Calculated properties

Task: estimate the vdW-DF2 result for N,N'-diisopropylacetamidine adsorbed on bare Cu(111) (associative (non-dissociative) adsorption at 0.67 nm⁻²).
Answer: minimum N-Cu distance between adsorbate N and surface Cu 2.35 Å